Calculated properties

crystal & case & theory & remark & result \\
\hline
aqueous-phase ligand exchange between [Zr(OH)4(H2O)2] and CH4N2O yielding [Zr(CH4N2O)(OH)4(H2O)] + H2O & ligand, in any protonation state: urea & ωB97M-V/SMD//B3LYP-D4 with no outer waters & not checked against measurements, and ωB97M-V/SMD's mean absolute error on binding constants is 8.1 log units & log K at 25 °C 1.2; standard molar Gibbs energy of reaction at 25 °C -6.8 kJ mol⁻¹ \\
reaction [Si(OH)4] + C2H2O4 ⇌ [Si(C2HO4)(OH)3(H2O)] in aqueous solution & ligand, in any protonation state: oxalate & ωB97M-V/C-PCM//B3LYP-D4 with no outer waters & not checked against measurements, and ωB97M-V/SMD's mean absolute error on binding constants is 8.1 log units & log K at 25 °C -7.8 \\
the aqueous equilibrium [WO2(OH)2(H2O)2] + C4H6O5 ⇌ [WO(C4H4O5)(OH)2] + 3 H2O & ligand, in any protonation state: L-malate & LC-ωPBE-D3(BJ)/SMD//B3LYP-D4 with no outer waters & not checked against measurements, and ωB97M-V/SMD's mean absolute error on binding constants is 8.1 log units & log K at 25 °C 7.6 \\
aqueous ligand exchange reaction [SiO2F(OH)]²⁻ + HF → [SiO2F2]²⁻ + H2O & - & DLPNO-CCSD(T)/CBS//B3LYP-D4 plus ωB97M-V/SMD solvation with no outer waters & not checked against measurements, and ωB97M-V/SMD's mean absolute error on binding constants is 8.1 log units & log K at 25 °C 9.2 \\
the aqueous equilibrium [SnF(OH)5]²⁻ + HF ⇌ [SnF2(OH)4]²⁻ + H2O & - & r2SCAN-D4/SMD//B3LYP-D4 with no outer waters & not checked against measurements, and ωB97M-V/SMD's mean absolute error on binding constants is 8.1 log units & log K at 25 °C 10.9 \\
reaction [SbCl(OH)5]⁻ + Cl⁻ + H⁺ ⇌ [SbCl2(OH)4]⁻ + H2O in aqueous solution & - & ωB97M-V/SMD//B3LYP-D4 with 12 explicit outer waters & not checked against measurements, and ωB97M-V/SMD's mean absolute error on binding constants is 1.8 log units & log K at 25 °C -0.3; standard molar Gibbs energy of reaction at 25 °C 1.6 kJ mol⁻¹ \\
aqueous equilibrium [MoO(OH)4]⁻ + Cl⁻ + H⁺ ⇌ [MoOCl(OH)3(H2O)]⁻ & - & r2SCAN-D4/SMD//B3LYP-D4 with 12 explicit outer waters & not checked against measurements, and ωB97M-V/SMD's mean absolute error on binding constants is 1.8 log units & log K at 25 °C -0.8 \\
aqueous equilibrium [TiO2Cl(OH)]²⁻ + Cl⁻ + H⁺ ⇌ [TiOCl2(OH)2]²⁻ & - & PBE0-D3(BJ)/SMD//B3LYP-D4 with no outer waters and a literature proton hydration energy & not checked against measurements, and ωB97M-V/SMD's mean absolute error on binding constants is 8.1 log units & log K at 25 °C 18.2 \\
aqueous-phase ligand exchange between [Si(OH)4] and C4H6O5 yielding [Si(C4H4O5)(OH)2(H2O)] + H2O & ligand, in any protonation state: L-malate & LC-ωPBE-D3(BJ)/SMD//B3LYP-D4 with no outer waters & not checked against measurements, and ωB97M-V/SMD's mean absolute error on binding constants is 8.1 log units & log K at 25 °C -4.0 \\
the aqueous equilibrium [Ti(OH)4(H2O)2] + C7H5NO4 ⇌ [TiO(C7H3NO4)(H2O)3] + 2 H2O & ligand, in any protonation state: dipicolinate & r2SCAN-D4/SMD//B3LYP-D4 with 12 explicit outer waters & not checked against measurements, and ωB97M-V/SMD's mean absolute error on binding constants is 1.8 log units & log K at 25 °C 15.4 \\
aqueous ligand exchange reaction [SnF5(OH)]²⁻ + HF → [SnF6]²⁻ + H2O & - & LC-ωPBE-D3(BJ)/SMD//B3LYP-D4 with no outer waters & not checked against measurements, and ωB97M-V/SMD's mean absolute error on binding constants is 8.1 log units & log K at 25 °C 8.1 \\
the aqueous equilibrium [WO4]²⁻ + C2H2O4 ⇌ [WO2(C2O4)(OH)2]²⁻ & ligand, in any protonation state: oxalate & r2SCAN-D4/SMD//B3LYP-D4 with 12 explicit outer waters & not checked against measurements, and ωB97M-V/SMD's mean absolute error on binding constants is 1.8 log units & log K at 25 °C 10.7 \\
binding of neutral C2H6O2 to [Zr(OH)4(H2O)2] in water yielding [Zr(C2H5O2)(OH)3(H2O)] and 2 H2O & ligand, in any protonation state: ethylene glycol & PBE0-D3(BJ)/SMD//B3LYP-D4 with 12 explicit outer waters & not checked against measurements, and ωB97M-V/SMD's mean absolute error on binding constants is 1.8 log units & log K at 25 °C 2.3 \\
binding of neutral C4H6O4 to [Ti(OH)4(H2O)2] in water yielding [Ti(C4H5O4)(OH)3(H2O)] and 2 H2O & ligand, in any protonation state: succinate & r2SCAN-D4/SMD//B3LYP-D4 with 12 explicit outer waters & not checked against measurements, and ωB97M-V/SMD's mean absolute error on binding constants is 1.8 log units & log K at 25 °C 5.4 \\
aqueous equilibrium [AsO2(OH)2]⁻ + C2H5NO2 + H2O ⇌ [As(C2H4NO2)(OH)5]⁻ & ligand, in any protonation state: glycinate & PBE0-D3(BJ)/SMD//B3LYP-D4 with no outer waters & not checked against measurements, and ωB97M-V/SMD's mean absolute error on binding constants is 8.1 log units & log K at 25 °C -8.9 \\
the aqueous equilibrium [GeF3(OH)(H2O)2] + HF ⇌ [GeF4(H2O)2] + H2O & - & ωB97M-V/SMD//B3LYP-D4 with 12 explicit outer waters plus a DLPNO-CCSD(T) correction found without them & not checked against measurements, and ωB97M-V/SMD's mean absolute error on binding constants is 1.8 log units & log K at 25 °C 5.5 \\